With PBEsol on HSE06 geometries, we obtain for Ga on Sn's site next to In on Sn's site in rutile SnO2 (space group P42/mnm) (charge -1, spin 1/2, about Cs symmetry, nucleus: Sn with 6 O at 2.04 to 2.07 Å, 4.78 Å from the atom with the most spin) (remark: the isotropic part lacks core polarization) an isotropic component of the tin-119 hyperfine tensor of 27.9 MHz and a ¹¹⁹Sn dipolar hyperfine coupling T (A∥ = a_iso + 2T) of 0.41 MHz.
Calculations on a tin substitutional next to an aluminum substitutional in diamond (carbon) (charge 0, spin 1/2, about Cs symmetry, nucleus: Sn with 6 C at 1.95 to 2.42 Å and 1 Al at 2.32 Å, part of the defect, 2.13 Å from the atom with the most spin) with r2SCAN on HSE06 geometries (remark: the isotropic part lacks core polarization) yield an isotropic component of the tin-119 hyperfine tensor of -282 MHz and a ¹¹⁹Sn dipolar hyperfine coupling T (A∥ = a_iso + 2T) of -27.4 MHz.
Calculations on hafnium-site strontium next to hafnium-site tin in monoclinic hafnium oxide (space group P2_1/c, #14) (charge -1, spin 1/2, about C1 symmetry, nucleus: Sn with 6 O at 1.99 to 2.14 Å, part of the defect, 2.78 Å from the atom with the most spin) with PBEsol on HSE06 geometries (remark: this charge is never the stable one; the isotropic part lacks core polarization) yield an isotropic component of the tin-119 hyperfine tensor of 101 MHz and a ¹¹⁹Sn dipolar hyperfine coupling T (A∥ = a_iso + 2T) of 3.05 MHz.
With PBEsol on HSE06 geometries, we obtain for silicon-site tin next to silicon-site magnesium in low quartz (silica) (charge -1, spin 1/2, about C1 symmetry, nucleus: Sn with 4 O at 1.90 to 1.93 Å, part of the defect, 1.93 Å from the atom with the most spin) (remark: HSE06, which gave the structure, may spread the hole too far; the isotropic part lacks core polarization) an isotropic component of the tin-119 hyperfine tensor of 411 MHz and a ¹¹⁹Sn dipolar hyperfine coupling T (A∥ = a_iso + 2T) of -10.7 MHz.